Simulation summary

ErH₃S₃O₁₂-II; r2SCAN meta-GGA; conduction-band density-of-states effective mass 1.5 m0; electron effective density of states (Nc) at 300 K 4.6e+19 per cm³; energy separation between the two lowest conduction bands 0.00 eV; effective mass of a hole (m*_h) 30 m0; valence-band density-of-states effective mass 15 m0; effective density of states for holes at T = 300 K 1.5e+21 per cm³
pyrite-type CdSe₂ [Pa3̄]; r2SCAN+rVV10; conduction-band density-of-states effective mass 2.0 m0; electron effective density of states (Nc) at 300 K 7e+19 per cm³; energy separation between the two lowest conduction bands 0.51 eV; effective mass of a hole (m*_h) 0.48 m0; valence-band density-of-states effective mass 1.4 m0; effective density of states for holes at T = 300 K 4.1e+19 per cm³
Rb2NaGdF6 [Fm-3m]; r2SCAN meta-GGA; conduction-band density-of-states effective mass 33 m0; electron effective density of states (Nc) at 300 K 4.8e+21 per cm³; energy distance to the next-lowest conduction band with the same spin orientation 0.15 eV; opposite-spin CB edge relative to the overall CB minimum 0.21 eV; effective mass of a hole (m*_h) 25 m0; valence-band density-of-states effective mass 22 m0
Y2ScVO6 [R3]; r2SCAN+U; conduction-band density-of-states effective mass 8.8 m0; electron effective density of states (Nc) at 300 K 6.6e+20 per cm³; energy distance to the next-lowest conduction band with the same spin orientation 0.95 eV; effective mass of a hole (m*_h) 30 m0; valence-band density-of-states effective mass 22 m0; effective density of states for holes at T = 300 K 2.5e+21 per cm³